DFT results

Calculations on In ad-cluster of 5 atoms on Si(111) with full H termination, one H to each top Si atom (most stable cluster geometry obtained, surface reaction not included) with r²SCAN+rVV10 (remark: this method missed its lab check; a larger cell may hold a lower, longer shape; rests on an intact structure that is metastable against reacting with the surface) yield a cluster binding energy per atom vs. separated adatoms on the surface (positive = bound) of 0.82 eV, a single-atom removal energy, referenced to an isolated adatom on the surface of 1.15 eV, a binding energy per atom relative to free atoms (positive = bound) of 1.58 eV and an energy required to break up into separate 3- and 2-atom clusters on the surface of 2.12 eV.

With RPBE, we obtain for a 5-atom Fe cluster on bare TiN(111), ending in Ti (lowest form found, unreacted with the surface) (remark: the same calculation in r2SCAN+rVV10 missed its lab check; the slab's magnetism may be an artefact; its magnetic state differs between methods) a cluster binding energy per atom vs. separated adatoms on the surface (positive = bound) of 0.31 eV, a single-atom removal energy, referenced to an isolated adatom on the surface of 0.45 eV, an energy per atom relative to the bulk metal of 0.34 eV, a binding energy per atom relative to free atoms (positive = bound) of 3.93 eV and an energy required to break up into separate 3- and 2-atom clusters on the surface of 0.55 eV.